Computed values

[r2SCAN meta-GGA] Mg2Sn9O13 (C2/m): C44 = 38.1 GPa, C55 = 47.2 GPa, C66 = 28.7 GPa, C15 = -36.5 GPa, C25 = -8.2 GPa, C35 = -13.7 GPa
[r2SCAN meta-GGA] VFePt₂ (P4/mmm): C11 = 315 GPa, C12 = 181 GPa, C13 = 143 GPa, C33 = 355 GPa, C44 = 138 GPa, C66 = 189 GPa
[r2SCAN meta-GGA] Sr₂Rh₄GeSb₃ (P-4m2): C11 = 136 GPa, C12 = 55.5 GPa, C13 = 94.3 GPa, C33 = 152 GPa, C44 = 44.7 GPa, C66 = 14.9 GPa
[r2SCAN meta-GGA] Ca3In4Sn (Cmcm): C11 = 64.1 GPa, C12 = 33.7 GPa, C13 = 28.8 GPa, C22 = 76.3 GPa, C23 = 22.2 GPa, C33 = 71.6 GPa